{"compound": "Li-Tl-Sn compound Li₇TlSn", "space_group": "No. 74", "method": "DFT-r2SCAN", "crystal density [g/cm^3]": 3.72, "energy relative to competing phases [meV atom⁻¹]": 32, "E_coh [eV per atom]": 2.12, "N(EF) [per eV per atom]": 0.21}